DFT results

BeMg₂SSe₂ in Imm2, No. 44 by HSE06 -> electron band mass 0.26 m0